Calculated properties

Calculations on near-interfacial V_O defect with one N atom added, a-SiO2 on a-InGaZnO4 (z = 1.3 Å into amorphous InGaZnO4, with z = 0 at interface 1) with r²SCAN (remark: one site in one model; a metastable level in HSE06; the glass itself may hold the carrier; includes a wider rearrangement of the stack; the same calculation in HSE06 missed its lab check) yield a thermodynamic charge-state transition energy (+2/+1) measured from the valence band top of amorphous InGaZnO4 of 1.01 eV.
Calculations on near-interfacial V_O defect with one N atom added, a-Al2O3 on a-InGaZnO4 (z = 1.6 Å into amorphous InGaZnO4, with z = 0 at interface 2) with TASK (remark: one site in one model; the glass itself may hold the carrier; includes a wider rearrangement of the stack; an unsure charge correction; the same calculation in HSE06 missed its lab check) yield a thermodynamic charge-state transition energy (+4/+3) measured from the valence band top of amorphous InGaZnO4 of 0.07 eV, a thermodynamic charge-state transition energy (+3/0) measured from the valence band top of amorphous InGaZnO4 of 0.90 eV and a thermodynamic charge-state transition energy (+3/-1) measured from the valence band top of amorphous InGaZnO4 of 0.88 eV.